## MoTaS2Se2 (P-6m2, hexagonal), neutral Cu interstitial defect, cell size N_atoms = 24
PBE results
density of electronic states g(E) within roughly 0.4 eV on either side of the Fermi level: 0.267 states/eV per atom

## BiSbTe3 (R3m), sheet, 1 layer
PBEsol+D3(BJ) results
ionization potential: 4.97 eV

## MoZrS4 (Pmmn, orthorhombic), two-dimensional crystal, 2-layer slab
PBE results
calculated bandgap: 0.00 eV

## palladium ditelluride (PdTe2), (10-10)-oriented slab, roughly 10 Å in thickness, outermost Te sites occupied by S
r2SCAN results
density of electronic states g(E) within roughly 0.2 eV on either side of the Fermi level: 0.369 states/eV per atom

## AlGaIn2As4 (Cm, monoclinic), (010)-oriented surface, 6.2 Å thick film
PBEsol results
ionization potential: 5.06 eV

## β-silicon nitride (P63/m, hexagonal), (0001)-oriented surface, 5.9 Å thick film
PBE+D3(BJ) results
ionization potential: 6.37 eV

## iron monoboride (FeB) (Cmcm, orthorhombic), (001)-oriented surface, 8.9 Å thick film
PBE results
density of electronic states g(E) within roughly 0.2 eV on either side of the Fermi level: 0.775 states/eV per atom
spin polarization P close to the Fermi level: -56.44 %
largest local spin magnetic moment μ_spin: 1.663 μB

## NbZr3C4 (R-3m, rhombohedral), neutral antisite Nb on the Zr sublattice (site 2 of 2), cell size N_atoms = 32
PBE results
density of electronic states g(E) within roughly 0.4 eV on either side of the Fermi level: 0.257 states/eV per atom